Calculated properties

KSiBO4 (P31c) was studied in DD-r2SCANH, where its excess of the least direct gap over the band gap by DD-r2SCANH equals 0.00 eV.
Within r2SCAN meta-GGA, Li3 Mn1 Ni2 O6 (C2/m, #12) is found to have a density of 4.73 g/cm³, an energy above competing phases of 38 meV/atom, a cohesive energy of 4.66 eV/atom and a states at Fermi level of 0.32 per eV per atom.
As2 Cs2 Pt1 (Cmcm, #63) was studied in HSEsol, where its volume equals 35.0 Å³/atom.
Within r2SCAN meta-GGA, Ce2 O6 Zr1 (P-3m1, #164) is found to have a net magnetic moment of 0.00 μB/atom.